Computed values

the relaxation of a second structure type (r2SCAN+rVV10) predicts that AlN (F-43m) has a calculated KS band gap in the NaCl structure of 5.53 eV. the relaxation of a second structure type (r2SCAN) gives zinc-blende LiI (No. 216) a calculated KS band gap in the NaCl structure of 5.00 eV. the relaxation of a second structure type (r2SCAN+rVV10) predicts that zinc-blende MnTe has a calculated KS band gap in the NaCl structure of 0.56 eV. the relaxation of a second structure type (r2SCAN+rVV10) predicts that TiH (No. 216) has a calculated KS band gap in the NaCl structure of 0.00 eV.